Calculated properties

crystal, symmetry, system, functional, remark, result, expt.
ordered Sc0.125Al0.875N, No. 8, "Pt_{Sc}, an ordered alloy", DFT-HSE06, "spin-orbit coupling matters here, and is left out; less sure for a partly filled d or f shell; the host's gap may be too narrow", (-/2-) defect level above the top of the valence band 3.70 eV; (-/2-) defect level below the bottom of the conduction band 1.64 eV; (2-/3-) defect level above the top of the valence band 4.31 eV; (2-/3-) defect level below the bottom of the conduction band 1.03 eV, -
zircon-type ZrSiO4, -, Rh_{Zr}, DFT-HSE06, less sure for a partly filled d or f shell; the carriers may be the host's own; a charge may not be stable; the host's gap may be too narrow, (3+/+) defect level above the top of the valence band 0.50 eV; (3+/+) defect level below the bottom of the conduction band 5.96 eV; (2-/3-) defect level above the top of the valence band 5.50 eV; (2-/3-) defect level below the bottom of the conduction band 0.96 eV, -
c-Si, -, "(C_{Si} + Pt_{Si}) complex, net spin 0 μB at charge 0 and 1 μB at charge -1", DFT-HSE06, -, acceptor ionization energy (0/-) 0.94 eV; (0/-) defect level below the bottom of the conduction band 0.20 eV, -
luzonite Ga0.75Al0.25As, No. 215, "Ta_{Ga}, an ordered alloy", r²SCAN with HSE06 band edges, "spin-orbit coupling matters here, and is left out; less sure for a partly filled d or f shell", (+/0) defect level above the top of the valence band 0.72 eV; donor ionization energy (+/0) 0.95 eV, -
zinc blende ZnS, -, "Cr_{Zn}, net spin 3 μB at charge +1 and 4 μB at charge 0", DFT-r2SCAN, this method missed its lab check, (+/0) defect level above the top of the valence band 0.78 eV; donor ionization energy (+/0) 1.93 eV, "ZnS (phase not stated): defect level above the valence band 1 eV (for Cr, single donor (0/+)), defect level above the valence band 1 eV (for Cr, donor (0/+), substitutional on cation site)"
4H-SiC, No. 186, "(B_{Si} + C_{Si}) complex, in its lowest form at each charge", DFT-r2SCAN, not checked against measurements, (+/0) defect level above the top of the valence band 0.00 eV; pressure coefficient of the energy separation from the VBM up to the (+1/0) level -2 meV/GPa; linear pressure coefficient of E_CBM − ε(+1/0) 5 meV/GPa, -
wurtzite AlN, -, "Au_{Al}, net spin 2 μB at charge 0 and 1 μB at charge -1", DFT-HSE06, -, acceptor ionization energy (0/-) 1.99 eV; (0/-) defect level below the bottom of the conduction band 3.61 eV, -
cubic Sc2O3, Ia-3, "Pd on Sc's site, on the 8a site with 6 O neighbours at a mean 2.12 Å", DFT-HSE06, less sure for a partly filled d or f shell; the host's gap may be too narrow, (2-/3-) defect level above the top of the valence band 4.60 eV; (2-/3-) defect level below the bottom of the conduction band 1.11 eV, -
zinc blende AlAs, No. 216, "(O_{As} + V_{Al}) complex, in its lowest form at each charge", DD-r²SCAN, the spin is unsure; not checked against measurements, acceptor ionization energy (0/-) 0.81 eV; pressure coefficient of the energy separation from the VBM up to the (0/-1) level -11 meV/GPa; linear pressure coefficient of E_CBM − ε(0/-1) -7 meV/GPa, -
hexagonal GaN, -, "(Mn_{Ga} + O_{N}) complex, in its lowest form at each charge", DFT-r2SCAN, not checked against measurements, (+/0) defect level above the top of the valence band 0.90 eV; pressure coefficient of the energy separation from the VBM up to the (+1/0) level 10 meV/GPa; linear pressure coefficient of E_CBM − ε(+1/0) 25 meV/GPa, -
alpha-Al2O3, No. 167, "Re_{Al}, net spin 1 μB at charge +3 and 2 μB at charge +2", DFT-HSE06, -, (3+/2+) defect level above the top of the valence band 1.16 eV; (3+/2+) defect level below the bottom of the conduction band 6.95 eV, -
ordered Ga0.5Al0.5Sb, No. 115, "Zr_{Ga}, an ordered alloy", DD-RSH-CAM, "spin-orbit coupling matters here, and is left out; less sure for a partly filled d or f shell; this method missed its lab check", (+/0) defect level above the top of the valence band 0.60 eV; donor ionization energy (+/0) 0.56 eV, -
MgAl2O4 spinel, No. 227, K_{Al}, DD-RSH-CAM, the host's gap may be too wide, (2+/+) defect level above the top of the valence band 1.69 eV; (2+/+) defect level below the bottom of the conduction band 7.55 eV; (+/0) defect level above the top of the valence band 2.35 eV; donor ionization energy (+/0) 6.88 eV; acceptor ionization energy (0/-) 3.23 eV; (0/-) defect level below the bottom of the conduction band 6.00 eV, -
monoclinic HfO2, P21/c, "vacancy of O next to a vacancy of O, on the O site with 4 Hf neighbours at a mean 2.20 Å and the O site with 3 Hf neighbours at a mean 2.08 Å, net spin 1 μB at charge +1 and 0 μB at charge 0", DD-r²SCAN, -, (+/0) defect level above the top of the valence band 4.68 eV; donor ionization energy (+/0) 1.90 eV, -
extra Ni atom in hydrogenated amorphous silicon carbide (SiC:H) with 42% H, -, mean over cells' lowest sites, r²SCAN+rVV10 on r²SCAN geometries, not checked against measurements; the glass is a bond-switching model, (2+/0) defect level above the top of the valence band 0.04 eV; acceptor ionization energy (0/-) 2.11 eV, -
InGaZnO4, No. 10, "(Al_{Ga} + F_{i}) complex, with its cations ordered, net spin 1 μB at charge 0 and 0 μB at charge -1", DD-r²SCAN, -, acceptor ionization energy (0/-) 1.63 eV; (0/-) defect level below the bottom of the conduction band 2.46 eV, -
Si2N2O, No. 36, "Mn_{Si}, net spin 3 μB at charge 0 and 4 μB at charge -1", DD-r²SCAN, -, acceptor ionization energy (0/-) 2.57 eV; (0/-) defect level below the bottom of the conduction band 5.48 eV, -
rutile TiO2, P42/mnm, "Ir on Ti's site, net spin 3 μB at charge +2 and 2 μB at charge +1", DFT-HSE06, depends on the cell's size, (2+/+) defect level above the top of the valence band 1.02 eV; (2+/+) defect level below the bottom of the conduction band 2.40 eV, -
cubic AlP, -, Pt_{i}, DFT-HSE06, "a lower state may be missing; spin-orbit coupling matters here, and is left out; less sure for a partly filled d or f shell; this method missed its lab check", (+/0) defect level above the top of the valence band 0.50 eV; donor ionization energy (+/0) 1.78 eV, -
β-Ga2O3, No. 12, "P_{O}, on the O site with 4 Ga neighbours at a mean 2.01 Å, net spin 0 μB at charge +5 and 1 μB at charge +4", DFT-HSE06, it has rearranged away from the named sites; the same atoms are lower as another defect; one charge is never the lowest (negative U); an unsure charge correction, (5+/4+) defect level above the top of the valence band 2.86 eV; (5+/4+) defect level below the bottom of the conduction band 1.35 eV, -
cubic Y2O3, -, "Co_{Y}, on the Y site with 6 O neighbours at a mean 2.28 Å, net spin 3 μB at charge +1 and 4 μB at charge 0, in a metastable form at charge +1", DFT-HSE06, the same atoms are lower as another defect, (+/0) defect level above the top of the valence band 0.70 eV; donor ionization energy (+/0) 4.96 eV, -
beta-Si3N4, No. 176, "(Hf_{Si} + Si_{N}) complex, in its lowest form at each charge", DD-r²SCAN, the pair may not be bound; not checked against measurements, acceptor ionization energy (0/-) 4.02 eV; pressure coefficient of the energy separation from the VBM up to the (0/-1) level 0 meV/GPa; linear pressure coefficient of E_CBM − ε(0/-1) 14 meV/GPa, -
2H-MoSe2, -, Gd_{Mo}, r²SCAN+rVV10 with HSE06 band edges, the carriers may be the host's own; this method missed its lab check; 4f levels left out, acceptor ionization energy (0/-) 0.34 eV; (0/-) defect level below the bottom of the conduction band 1.05 eV; (-/2-) defect level above the top of the valence band 0.76 eV; (-/2-) defect level below the bottom of the conduction band 0.64 eV, -
hexagonal La2O3, -, "C_{O}, net spin 1 μB at charge +1 and 2 μB at charge 0, in a metastable form at charge 0", DFT-r2SCAN, one charge is never the lowest (negative U); this method missed its lab check, (+/0) defect level above the top of the valence band 3.68 eV; donor ionization energy (+/0) 0.54 eV, -
ordered In0.25Al0.75P, No. 215, "Cu_{Al}, an ordered alloy", DD-RSH-CAM, less sure for a partly filled d or f shell; this method missed its lab check, acceptor ionization energy (0/-) 0.36 eV; (0/-) defect level below the bottom of the conduction band 2.19 eV; (-/2-) defect level above the top of the valence band 1.86 eV; (-/2-) defect level below the bottom of the conduction band 0.69 eV, -
C, No. 227, "Cr_{C}, in its lowest form at each charge", DD-r²SCAN, -, acceptor ionization energy (0/-) 4.34 eV; pressure coefficient of the energy separation from the VBM up to the (0/-1) level 2 meV/GPa; linear pressure coefficient of E_CBM − ε(0/-1) 4 meV/GPa, -
ordered Ga0.25Al0.75P, No. 215, "Cr_{Ga}, an ordered alloy", r²SCAN with HSE06 band edges, less sure for a partly filled d or f shell; a charge may not be stable; this method missed its lab check, (-/2-) defect level above the top of the valence band 2.23 eV; (-/2-) defect level below the bottom of the conduction band 0.08 eV, -
alpha-quartz GeO2, -, Pd_{Ge}, G₀W₀@r²SCAN + r²SCAN relaxation energies, less sure for a partly filled d or f shell; the host's gap may be too narrow; not converged with the cell's size; not checked against measurements, (-/2-) defect level above the top of the valence band 5.55 eV, -
ordered Ga0.75Al0.25P, No. 215, "Mn_{i}, an ordered alloy", DFT-HSE06, a lower state may be missing; less sure for a partly filled d or f shell; this method missed its lab check, (2+/+) defect level above the top of the valence band 1.32 eV; (2+/+) defect level below the bottom of the conduction band 0.96 eV; (+/0) defect level above the top of the valence band 1.98 eV; donor ionization energy (+/0) 0.31 eV, -
tetragonal SrTiO3, No. 140, "Os_{Ti}, net spin 1 μB at charge -1 and 0 μB at charge -2", HISS, depends on the cell's size; may include a distortion of the host itself; this method missed its lab check, (-/2-) defect level above the top of the valence band 3.79 eV; (-/2-) defect level below the bottom of the conduction band 0.27 eV, -
Al8SbAs7, F-43m, "F on As's site, an ordered alloy, on the 24g site with 4 Al neighbours at a mean 2.47 Å", DFT-HSE06, -, (2+/0) defect level above the top of the valence band 0.61 eV; (2+/0) defect level below the bottom of the conduction band 1.05 eV, -
"Si at the Ge site of monolayer GeSe in its puckered, phosphorene-type phase (free-standing)", -, -, r²SCAN+rVV10, one charge is never the lowest in HSE06 (negative U); such values missed their lab check, acceptor ionization energy (0/-) 1.89 eV; (0/-) defect level below the bottom of the conduction band -0.28 eV; (0/-1) charge transition level relative to the vacuum level -3.10 eV, -